At the r2SCAN level, K3BiO4 [P-1, No. 2] shows a rms displacement at 298 K (K, a) of 0.129 Å, a rms displacement at 298 K (K, b) of 0.127 Å, a rms displacement at 298 K (K, c) of 0.145 Å, a rms displacement at 298 K (Bi, a) of 0.091 Å, a rms displacement at 298 K (Bi, b) of 0.090 Å and a rms displacement at 298 K (Bi, c) of 0.096 Å. According to r2SCAN, CaZnOSe [P63mc] has a rms displacement at 298 K (Ca, c) of 0.120 Å, a rms displacement at 298 K (Ca, perpendicular to c) of 0.090 Å, a rms displacement at 298 K (Zn, c) of 0.095 Å, a rms displacement at 298 K (Zn, perpendicular to c) of 0.107 Å, a rms displacement at 298 K (O, c) of 0.093 Å and a rms displacement at 298 K (O, perpendicular to c) of 0.098 Å. According to r²SCAN+rVV10, Ga2SeS2 [I4_1md, No. 109] has a rms displacement at 298 K (Ga, c) of 0.111 Å, a rms displacement at 298 K (Ga, perpendicular to c) of 0.108 Å, a rms displacement at 298 K (Se, c) of 0.118 Å, a rms displacement at 298 K (Se, perpendicular to c) of 0.155 Å, a rms displacement at 298 K (S, c) of 0.108 Å and a rms displacement at 298 K (S, perpendicular to c) of 0.105 Å. According to r²SCAN+rVV10, Ba3OSe2 [C2/c, No. 15] has a rms displacement at 298 K (Ba, a) of 0.150 Å, a rms displacement at 298 K (Ba, b) of 0.122 Å, a rms displacement at 298 K (Ba, c) of 0.121 Å, a rms displacement at 298 K (O, a) of 0.124 Å, a rms displacement at 298 K (O, b) of 0.109 Å and a rms displacement at 298 K (O, c) of 0.112 Å. According to r²SCAN+rVV10, PdSiS3 [C2/m, No. 12] has a rms displacement at 298 K (S, a) of 0.144 Å, a rms displacement at 298 K (S, b) of 0.087 Å and a rms displacement at 298 K (S, c) of 0.111 Å. According to r2SCAN, stannite Cu2CdSnS4 [I-42m] has a rms displacement at 298 K (Cu, c) of 0.140 Å, a rms displacement at 298 K (Cu, perpendicular to c) of 0.132 Å, a rms displacement at 298 K (Cd, c) of 0.128 Å, a rms displacement at 298 K (Cd, perpendicular to c) of 0.118 Å, a rms displacement at 298 K (Sn, c) of 0.095 Å and a rms displacement at 298 K (Sn, perpendicular to c) of 0.095 Å. At the r²SCAN+U level, Ba4LaMn3O12 [R-3m, No. 166] shows a rms displacement at 298 K (O, c) of 0.117 Å and a rms displacement at 298 K (O, perpendicular to c) of 0.107 Å. At the r2SCAN level, Li4Sr3Si2N6 [C2/m, No. 12] shows a rms displacement at 298 K (Li, a) of 0.105 Å, a rms displacement at 298 K (Li, b) of 0.115 Å, a rms displacement at 298 K (Li, c) of 0.103 Å, a rms displacement at 298 K (Sr, a) of 0.097 Å, a rms displacement at 298 K (Sr, b) of 0.096 Å and a rms displacement at 298 K (Sr, c) of 0.098 Å. At the r2SCAN level, BaCu4TiO(PO4)4 [P42_12, No. 90] shows a rms displacement at 298 K (Ba, c) of 0.085 Å, a rms displacement at 298 K (Ba, perpendicular to c) of 0.104 Å, a rms displacement at 298 K (Cu, c) of 0.093 Å, a rms displacement at 298 K (Cu, perpendicular to c) of 0.085 Å, a rms displacement at 298 K (Ti, c) of 0.065 Å and a rms displacement at 298 K (Ti, perpendicular to c) of 0.072 Å. According to r²SCAN+rVV10, Ba2Zn2P3 [C2/m, No. 12] has a rms displacement at 298 K (Ba, a) of 0.096 Å, a rms displacement at 298 K (Ba, b) of 0.093 Å, a rms displacement at 298 K (Ba, c) of 0.091 Å, a rms displacement at 298 K (Zn, a) of 0.111 Å, a rms displacement at 298 K (Zn, b) of 0.100 Å and a rms displacement at 298 K (Zn, c) of 0.122 Å. According to r²SCAN+rVV10, Rb2CdCl2F2 [I4/mmm] has a rms displacement at 298 K (Rb, c) of 0.142 Å, a rms displacement at 298 K (Rb, perpendicular to c) of 0.130 Å, a rms displacement at 298 K (Cd, c) of 0.116 Å, a rms displacement at 298 K (Cd, perpendicular to c) of 0.095 Å, a rms displacement at 298 K (Cl, c) of 0.119 Å and a rms displacement at 298 K (Cl, perpendicular to c) of 0.143 Å. At the r²SCAN+U level, CoAs2O6 [P-31m] shows a rms displacement at 298 K (Co, c) of 0.073 Å, a rms displacement at 298 K (Co, perpendicular to c) of 0.068 Å, a rms displacement at 298 K (As, c) of 0.061 Å, a rms displacement at 298 K (As, perpendicular to c) of 0.050 Å, a rms displacement at 298 K (O, c) of 0.069 Å and a rms displacement at 298 K (O, perpendicular to c) of 0.065 Å.